| Compound | Space group | System | Method | Remark | Result |
|---|---|---|---|---|---|
| single Cu adatom on Cu(100) with 25% of the surface-layer atoms replaced by Pt | - | - | RPBE | not checked against measurements; the added element's arrangement is assumed | ΔE_hop, easy direction 0.563 eV; exchange-mechanism migration barrier of the adatom at the surface 1.041 eV |
| CH2C(O)O* + O* → CHC(O)O* + OH* step on the (10-11) surface of Ru | - | - | rev-vdW-DF2 | - | length of the breaking C-H bond in the transition state 1.45 Å; H-O bond length in the transition state (forming bond) 1.28 Å; abs(ν_imag) at the TS, rigid slab 1495 cm-1; net charge on the adsorbate at the saddle point (Bader partitioning) -1.56 e; zero-point vibrational energy correction to the forward reaction barrier -0.15 eV |
| vacancy-compensated Sr-doped Pca2₁ Hf0.5Zr0.5O2, Sr on 6.25% of cation sites and vacancies on 3.12% of O sites | - | (111) film, 0% biaxial strain, one Hf15Zr15Sr2O62 SQS | r2SCAN+rVV10 | - | ECN of Sr 6.2; mean Sr bond length 2.453 Å; ECN of Hf 6.6; mean Hf bond length 2.126 Å; ECN of Zr 6.4; mean Zr bond length 2.138 Å |
| Ge | - | Rh substitutional (Rh_Ge), charge state -1 | HSE | rough, as its electronic state depends on the k-points; rough, as an atom is too loosely held to be harmonic; the force constants are rough | harmonic rhodium–germanium stretch constant for the 4 closest germanium atoms 9.3 eV/Å² |
| amorphous indium-gallium oxide (1:2 In:Ga) | - | O atom (bonded to 2 In and 1 Ga; 3.59 Å from the defect) at interstitial H (charge -1; as H on metal; nearest metals In at 1.8 Å, In at 2.0 Å, Ga at 2.8 Å, In at 3.0 Å and In at 3.6 Å) | r²SCAN | such values missed their lab check; a learned potential made the glass; usually not the lowest form at this charge; includes a lasting rearrangement of the glass | C_Q (e²qQ/h) of ¹⁷O 4.93 MHz; asymmetry parameter η of the electric field gradient tensor 0.25 |
| [Ga(OH)(H2O)5]²⁺(aq) | - | octahedral, S = 0 | ωB97M-V/SMD//B3LYP-D4 with no outer waters | - | gallium–hydroxo Wiberg bond order (WBO) 0.69; minimum Ga–water Wiberg bond order 0.36; maximum gallium–water bond order (Wiberg) 0.37 |
| an isolated pair of neutral Cl and Pd atoms | - | lowest electronic state found, relative to the separate atoms | scalar-relativistic PBE0 | not checked against measurements | pair potential V(r) at r = 1.2 Å 40.96 eV; pair potential V(r) at r = 1.3 Å 25.32 eV; pair potential V(r) at r = 1.4 Å 15.15 eV; pair potential V(r) at r = 1.5 Å 8.474 eV; pair potential V(r) at r = 1.6 Å 4.099 eV; pair potential V(r) at r = 1.8 Å -0.605 eV |
| O vacancy near the amorphous Al2O3/amorphous InGaZnO4 interface | - | 0.6 Å into the amorphous Al2O3 from interface 1, total charge 0, reaction: the O vacancy + H2 → 2 H on its cations | RPBE + transition-state theory with a kT/h prefactor | one path at one site in one model; may include a change elsewhere in the stack; its electrons have left the vacancy; not checked against measurements | log10 of the backward rate constant in s⁻¹, including ZPE correction, at 125 °C -1.7; log10 of the backward rate constant in s⁻¹, including ZPE correction, at 400 °C 4.5 |
| gaseous InMe(iPr)⁻ | - | anion of: isopropyl(methyl)indium | ωB97M-V//ωB97X-D3(BJ) | - | GS spin multiplicity 1 |
| the reaction Ti(HN(CH3)2)(NH2)(Cp)* → Ti(NH2)(Cp)* + HN(CH3)2* on N/Ti-terminated TiN(100) | - | - | r2SCAN+rVV10//rev-vdW-DF2 | the same calculation in rev-vdW-DF2 missed its lab check | forward activation barrier from the adsorbed reactant 0.26 eV |
| gaseous InH2(OEt) | - | name: ethoxodihydridoindium | binary-encounter-Bethe (BEB) theory on Hartree-Fock orbitals with an ωB97M-V threshold | not checked against measurements | Maxwellian-averaged ionization rate coefficient at an electron temperature of 2 eV 3.3e-16 m³/s; Maxwellian-averaged ionization rate coefficient at an electron temperature of 3 eV 2.5e-15 m³/s; Maxwellian-averaged ionization rate coefficient at an electron temperature of 5 eV 1.6e-14 m³/s; Maxwellian-averaged ionization rate coefficient at an electron temperature of 10 eV 8.1e-14 m³/s |
| H-terminated Si(110) except at the reaction site | - | reaction Ge2H6(g) → GeH3* + GeH3* (dissociative adsorption; GeH3 goes to the Si atom and GeH3 to the Ge atom) at two bonded surface atoms (bare Si and bare Ge), surface supercell of 1.25 nm² | rev-vdW-DF2//r2SCAN+rVV10 | not checked against measurements; other bonds change too; the product isn't quite the equation's | product energy referenced to the separated reactants -0.76 eV |
| SiCl3OC(CH3)(CHC(CH3)(O)) adsorbed on Si-terminated NiSi2(111) | - | - | RPBE//rev-vdW-DF2 | the same calculation in rev-vdW-DF2 missed its lab check; a lower, chelated state may have been missed | adsorption energy E_ads (negative = bound) -0.04 eV; ΔE_f (references: CH4(g), H2O(g), SiH4(g), HCl(g), H2(g)) 4.01 eV |
| gas-phase dissociation NHMe → NMe + H | - | parent molecule: methylaminyl radical | r2SCAN-D4//ωB97X-D3(BJ) | not checked against measurements | 0 K bond dissociation energy 3.50 eV |
| Si(001)/SiO2/ZrO2 stack | - | O atom (bonded to 2 Si at 1.64 to 1.65 Å with an angle of 167°; 2.6 Å into the amorphous SiO2 from the Si/SiO2 interface at the channel's lower face) in a stack | r2SCAN ΔSCF on HSE06 geometries | atoms' shifts narrowly missed their lab check; one small model of the interface | O 1s binding energy minus its mean inside the amorphous SiO2 on the top side of the channel 0.19 eV |
| [HfF(OH)3(H2O)2]⁰(aq) | - | distorted octahedral structure, 2S + 1 = 1 | B3LYP-D4/C-PCM with no outer waters | - | Hf–F bond length 2.019 Å; shortest Hf–O(hydroxo) bond distance 2.008 Å; greatest hafnium–oxygen distance to coordinated OH⁻ 2.021 Å; shortest Hf–OH2 bond length 2.348 Å; longest Hf–OH2 bond length 2.366 Å |
| TiBr2(a) + H(a) → TiBr(a) + HBr(a) step on the Si termination of TiSi(210) (axis lengths b < c < a) | - | - | optB88-vdW//rev-vdW-DF2 | this method puts whole depositions too far uphill | reaction energy with each species adsorbed separately 2.33 eV |
| single CO molecule on freestanding monolayer h-BN with a pore formed by removing one N atom and its three neighbors and replacing the 6 edge atoms with O | - | at the physisorption minimum | HSE06-D3(BJ) on r2SCAN+rVV10 geometries | - | theoretical band gap at Γ for a periodic sheet of 68 atoms 5.87 eV |
| Al7ScN8 | #8 | interstitial Ru atom (Ru_i), alloy with ordered site occupancies | r2SCAN with HSE06 band edges | a lower state may be missing | maximum stable charge state 3 e; lowest charge state that is stable -2 e |
| reaction Pt(CH3)2(cod)(g) + SiCl4(g) → PtSi(s) + 2 CH2CHCCH(g) + 2 CH3(g) + 4 HCl(g) | - | cod: 1,5-cyclooctadiene | rev-vdW-DF2 | this method missed its lab check, putting depositions too far uphill | electronic energy of reaction 10.46 eV; Gibbs reaction energy at 200 °C, all gases at 1 bar each 4.74 eV; Gibbs reaction energy at 300 °C, all gases at 1 bar each 3.72 eV; Gibbs reaction energy at 400 °C, all gases at 1 bar each 2.71 eV |
| gaseous LaCl2 | - | name: lanthanum dichloride | ωB97M-V//ωB97X-D3(BJ) | not checked against measurements | adiabatic ionisation potential (AIP) 5.86 eV; vertical electron affinity 1.21 eV; adiabatic electron affinity (AEA) 1.28 eV; anion vertical detachment energy 1.34 eV |
| gas-phase dissociative ionization e⁻ + 4-ClC6H4NH2 → C6H5ClN⁺ (SMILES [NH]c1ccc(Cl)cc1) + H + 2 e⁻ | - | parent molecule: 4-chloroaniline | B2GP-PLYP-D3(BJ)//ωB97X-D3(BJ) | this method's mean absolute error is over its lab check's limit | thermodynamic threshold energy at 0 K 11.64 eV |
| second intermediate in the aqueous cleavage of the Si-Si bond of SiH2(OH)-SiH2OH (a cluster model of silicon) by OH⁻ | - | 3 further explicit waters, etchant at 1 mol/L, associative path; at this point: with the bond broken and a new group on the center | ωB97M-V/SMD//B3LYP-D4 | - | partial charge on the central Si from IAO population analysis 1.36 e; intrinsic atomic orbital (IAO) charge of the departing silicon 0.21 e |
| a Si dangling bond (backed by three Si) near the interface of SiO2 on Si0.75Ge0.25(001) strained to Si | - | 0.8 Å into the Si0.75Ge0.25 from interface 2, total charge 0, reaction: Si-H → bare Si + H on a nearby anion | RPBE + transition-state theory with a kT/h prefactor | one path at one site in one model; the same calculation in HSE06 missed its lab check | log10 k_f (k_f in s⁻¹, ZPE-corrected) at 125 °C -20.1; log10 k_f (k_f in s⁻¹, ZPE-corrected) at 400 °C -6.4 |